DFT results

With RPBE//r²SCAN+rVV10, we obtain for the reaction O-H* + SiCl4 + MeNH2 → O-SiCl3* + MeNH2·HCl (first ligand exchange) on SiO2(101) (α-cristobalite, 4.9 single silanols/nm²) (calculated in a cell of 1.63 square nanometers) (remark: not checked against measurements) a co-adsorption energy of both molecules before reaction (negative if bound) of -0.14 eV, a reaction energy (from the separated reactants to the separated products) of -0.49 eV, a reaction energy (from the separated reactants to the separated products, at the best site found) of -0.45 eV, a reaction energy (from the separated reactants to the adsorbed products, before desorption) of -1.01 eV and a desorption energy of the gaseous product of 0.52 eV.